Computed values

Compound & Symmetry & Functional & Remark & Energy of mixing from CdS and CdSe in the P63mc structure [meV/atom] \\
\hline
Cd6Se5S & P31m, no. 157 & DFT-LDA & doubtful: it includes the strain energy of another functional's geometry & 1.516 \\